DFT results

Within rev-vdW-DF2 with HSE06 band edges, a hafnium substitutional on silicon in sinoite (disilicon dinitride oxide) (with the pure elements as reservoirs) (remark: not converged with the cell's size; not checked against measurements) is found to have a defect formation energy at mid-gap of 0.35 eV and a lowest-formation-energy charge state at midgap of 0.00 e.

Within r2SCAN, the bcc W Σ57 (227)[1-10] symmetric tilt grain boundary (remark: not checked against measurements) is found to have a work of separation from the relaxed surface energies of the pristine crystal of 5.26 J m-2 and a bulk cleavage energy on the grain boundary planes of 8.05 J m-2.